Computed values

With r²SCAN, we obtain for AgCa₂Ga₄Pd₃ (P-4m2) a mean atomic volume of 19.2 Å3/atom.